{"formula": "Ba3Zn2P4", "sg": "C2/m", "case": "In substituting for Zn, 1 in 8", "xc": "vdW-DF-cx", "calculated gap between filled and empty levels [eV]": 0.000}
{"formula": "cubic pyrochlore Ca₂O₇Ta₂", "case": "iron on the tantalum site, 1 of 8 replaced", "xc": "HSE", "calculated gap between filled and empty levels [eV]": 0.527, "net spin moment of the cell [μB]": 3, "largest spin moment on one atom [μB]": 2.805}
{"formula": "tetragonal AlFe₂Mn", "sg": "I4/mmm, no. 139", "case": "iridium on the iron site, 1 of 16 replaced", "xc": "GGA-PBEsol", "calculated gap between filled and empty levels [eV]": 0.000}
{"formula": "TiV3O8", "sg": "Pm", "xc": "HSE", "calculated gap between filled and empty levels [eV]": 2.257, "largest spin moment on one atom [μB]": 0.823}
{"formula": "orthorhombic ordered Si₀.₅Ge₀.₂₅Sn₀.₂₅", "sg": "Ama2, no. 40", "case": "neutral tin vacancy, supercell size: 32 atoms", "xc": "r2SCAN+SOC", "calculated gap between filled and empty levels [eV]": 0.000}
{"formula": "trigonal AsGa₆N₄P", "sg": "P3m1, no. 156", "xc": "PBEsol+SOC", "calculated gap between filled and empty levels [eV]": 0.000}
{"formula": "rhombohedral Al₃Ga₂In₂N₇", "sg": "R3m, no. 160", "case": "silicon on the aluminum site (site 2 of 3), 16.7% Si-doped", "xc": "r²SCAN", "calculated gap between filled and empty levels [eV]": 0.000}
{"formula": "monoclinic BaO₈V₃", "sg": "P2₁/m, no. 11", "xc": "r2SCAN+D3(BJ)-ATM", "calculated gap between filled and empty levels [eV]": 0.974}
{"formula": "NbGaF6", "sg": "P312", "case": "neutral F vacancy, 24-atom cell", "xc": "HSE", "calculated gap between filled and empty levels [eV]": 2.014, "net spin moment of the cell [μB]": 1}
{"formula": "Sc6AlN7", "sg": "R-3", "xc": "WC", "calculated gap between filled and empty levels [eV]": 0.125}
{"formula": "VSe2", "case": "I substituting for Se in a sheet, 1 in 24", "xc": "DFT-LDA", "remark": "doubtful: the moment doesn't fit the electron count, so bands are partly filled on this k-mesh", "calculated gap between filled and empty levels [eV]": 0.000}
{"formula": "FeVP2O8F2", "sg": "P-1", "case": "neutral F vacancy, 28-atom cell", "xc": "HSE", "calculated gap between filled and empty levels [eV]": 2.207, "net spin moment of the cell [μB]": 11, "largest spin moment on one atom [μB]": 4.305}